DFT results

Formula & Case & Functional & Remark & Result \\
\hline
amorphous Ga2O3 & O atom (bonded to 3 Ga at 1.82 to 1.86 Å), defect-free, quenched sample 3 & HSE06 on r²SCAN geometries & such values missed their lab check; a learned potential made the glass & quadrupole coupling C_Q of ¹⁷O 5.18 MHz \\
the reaction SiClCH3* → CH3* + SiCl* on Ni/Si-terminated NiSi(111) & - & optB88-vdW//rev-vdW-DF2 & not checked against measurements & reaction energy (each species adsorbed separately) -0.64 eV \\